Simulation summary

[r2SCAN + a Boltzmann size-effect model] Ni3Sn (space group Pmmn), (100) surface on top, current in-plane and orthogonal to [001], single-crystal, purely diffuse surfaces, a the shorter of the a and b axes (remark: not checked against measurements; its bulk resistivity comes from a calculation that missed its lab check): film resistivity ρ at t = 5 nm, T = 295 K = 18.0 micro-ohm cm, film resistivity ρ at t = 10 nm, T = 295 K = 14.4 micro-ohm cm, film resistivity ρ at t = 20 nm, T = 295 K = 12.1 micro-ohm cm
[transition-state theory on ωB97M-V//r2SCAN+rVV10] AlN(0001) with 3/4 ML NH2 and 1/4 ML NH3 on the top-layer Al atoms, reaction N-H* + Si(nPr)(OMe)3 → N-Si(nPr)(OMe)2* + MeOH (Si(nPr)(OMe)3 = trimethoxy(propyl)silane), 1.00 nm² surface unit cell, gas-phase pressure of 10 Pa (remark: r2SCAN+rVV10 missed its lab check on sticking probabilities; a higher saddle may lie on the way; the polar slab has an unscreened field): Arrhenius activation energy of the reaction from the adsorbed state at 250 °C = 1.69 eV, log10 of the first-order rate constant for reaction of the adsorbed species, in s⁻¹, at 250 °C = -6.7, decadic logarithm of the reverse reaction rate constant, k in s⁻¹, at 250 °C = 5.8, log10 of the reactive sticking coefficient at 250 °C = -17.1
[r2SCAN with HSE06 band edges] cubic Y2O3 (space group Ia-3), Ir on Y's site, on the 8a site with 6 O neighbours at a mean 2.28 Å, in the growth that favours it most, with chemical potentials relative to the elements of 0 eV for Ir and -7.44 eV for Y (remark: not checked against measurements): defect formation energy at mid-gap = 1.64 eV
[rev-vdW-DF2//r2SCAN+rVV10] CH2 on amorphous Al2O3 with 7.2 OH/nm², undissociated, 0.90 molecules/nm² (remark: not checked against measurements; one small patch, and a learned potential made the glass; the surface is metastable, as it has a lower form; at best metastable, as a reacted form is lower in r2SCAN+rVV10; a bond of the surface opens): E_slab+ads − E_slab − E_ads,free = -2.64 eV
[harmonic transition-state theory on optB88-vdW//rev-vdW-DF2] splitting of adsorbed CH3CCH into adsorbed CH3CC and one hydrogen adatom on the nitrogen-terminated (10-11) plane of epsilon-phase TaN (remark: the same calculation in rev-vdW-DF2 missed its lab check on barriers): log10 of the forward rate constant in s⁻¹ at 200 °C = 1.1, log10 of the forward rate constant in s⁻¹ at 300 °C = 3.4, log10 of the forward rate constant in s⁻¹ at 400 °C = 4.9, log10 of the reverse rate constant in s⁻¹ at 300 °C, per site at unit coverages = 2.8, common logarithm of the reaction probability per molecule striking the surface from the gas at 300 °C = 0.0
[B2GP-PLYP-D3(BJ)//ωB97X-D3(BJ)] the gas-phase dissociative electron attachment e⁻ + SbHF2 → SbHF⁻ + F (remark: not checked against measurements): thermochemical threshold E_th(0 K) = 3.29 eV
[ωB97X-D3(BJ)] ligand redistribution NbCl5(g) + AlH(CH3)2(g) → NbHCl4(g) + Al(CH3)2Cl(g): entropy of the singlet transition state for step 2 of 2 relative to the separated reactants at 298 K and 1 bar = -182.0 J/(mol K), ΔZPE‡ relative to separated reactants (singlet path, step 2 of 2) = 10.9 kJ mol⁻¹
[DFT-r2SCAN] Ge (Fd-3m) with As on 0.781% of the Ge sites (3.4×10²⁰ cm⁻³), periodic array of neutral dopants, at the undoped r2SCAN lattice, no spin-orbit coupling, conduction band edge taken at L (remark: the same calculation in HSE06 missed its lab check; the band edge that is followed isn't the host's outermost in this method): calculated band-gap change ΔE_g for jellium electron doping of the pure host to the same carrier concentration = -0.003 eV
[r2SCAN+rVV10] Pb-doped, O-deficient tetragonal Hf0.5Zr0.5O2 (P42/nmc) with Pb on 9.38% of cation sites and compensating vacancies on 4.69% of O sites, fully relaxed, single Zr15Hf14Pb3O61 SQS (remark: this method missed its lab check; the tetragonal cell is distorted, and is tetragonal only on average): mean static relative permittivity at constant strain = 28.5, ε_min^S (static, smallest principal value) = 24.4, intermediate principal value of the clamped static dielectric tensor = 29.4, maximum principal value of the clamped static dielectric tensor (constant strain) = 31.8
[r2SCAN+rVV10] scandium-doped wurtzite GaN (33.3% of cation sites), (0001) film under +3% biaxial strain, one quasirandom Ga32Sc16N48 supercell, lowest of the unconstrained polarization-reversal paths found, 48 f.u. reversed: transition-state cell volume normalized per cation site = 24.97 Å3, c/a ratio in the transition-state geometry = 1.469, calculated energy band gap (at the transition state) = 2.28 eV
[RPBE//rev-vdW-DF2] decomposition of adsorbed cyclo[CH(SiH)CHCHCHCH] to adsorbed cyclo[CH(Si)CHCHCHCH] and adsorbed H on Si-terminated PtSi(011) (cell axes b < a < c): barrier height from the adsorbed reactant to the transition state = 0.47 eV
[ωB97M-V//ωB97X-D3(BJ)] reactant adduct in the vapor-phase protolysis step SiHCl3 + (CH3)2NNH2 → SiCl3NHN(CH3)2 + H2, spin multiplicity 1 (remark: not checked against measurements): enthalpy minus the summed enthalpies of the isolated reactants, all at 298 K = -28.2 kJ mol⁻¹
[rev-vdW-DF2//r2SCAN+rVV10] O2 adsorbed on chlorinated rutile TiO2(110), with 2.6 terminal Cl and 2.6 bridging Cl per nm², coverage 0.87 per nm², intact (remark: not checked against measurements; depends on the slab's thickness): E_slab+ads − E_slab − E_ads,free = -0.16 eV
[PBE0-D3(BJ)//ωB97X-D3(BJ)] gaseous WOBr2⁻, doublet, anion of: dibromooxotungsten: quartet-state electronic energy with respect to the doublet state = 0.33 eV
[HSE06-D3(BJ)//r2SCAN+rVV10] α-AlF3(01-12) at its fivefold site, reaction Al(SCH3)* + F* + CH3SH(g) → Al(SCH3)2* + HF(g) at a top Al atom (originally bonded to 5 F), 1.92 nm² cell (remark: not checked against measurements; a state may be metastable): reaction energy of the ligand uptake step = 0.95 eV
[optB88-vdW//rev-vdW-DF2] CoO (space group R3m) (remark: not checked against measurements; has imaginary modes; open d shells are described poorly without a U): enthalpy of formation at 298 K from solid Co and O2 gas at 1 bar (harmonic approximation) = -0.901 eV atom⁻¹